When HfCl4 adsorbed on a full inhibitor layer of CF3C2H4SH (bound by CF3C2H4SH + OH* → C3H4SF3* + H2O; 3.3 per nm²), less one molecule per cell, on amorphous HfO2 surface bearing 6.7 OH groups per nm² (at a gas pressure of 10 Pa, in a 1.19 nm² simulation cell) is calculated with transition-state theory on r²SCAN+rVV10 (remark: not checked against measurements; one patch of a glass that a learned potential made; with estimated vibrations), the log10 of the equilibrium fractional coverage by the intact molecule at 250 °C, ignoring reactions is 0.0.